Calculated properties

compound & space group & theory & result \\
\hline
monoclinic KNa$_{3}$Ag$_{2}$As$_{2}$ & No. 6 & DFT-r2SCAN & ΔH$_{f}$ -0.46 eV atom⁻¹ \\
trigonal Zr$_{2}$Ni$_{3}$CuAl$_{2}$ & No. 156 & DFT-r2SCAN & ε″ (interband, 3 eV) 16; ε″ (interband, 5 eV) 9.3 \\
tetragonal ScPd$_{9}$Ag$_{2}$ & No. 123 & DFT-r2SCAN & scandium 3d occupation number per atom 1.7; centre of gravity of the occupied Sc 3d states with respect to the Fermi energy -2.66 eV; palladium 4d occupation number per atom 9.4; centre of gravity of the occupied Pd 4d states with respect to the Fermi energy -2.43 eV; silver 4d occupation number per atom 9.8; centre of gravity of the occupied Ag 4d states with respect to the Fermi energy -4.31 eV \\
rhombohedral Ba$_{2}$EuV$_{2}$O$_{8}$ & No. 166 & DFT-r2SCAN & separation of the two highest valence bands in the VBM spin channel 0.00 eV \\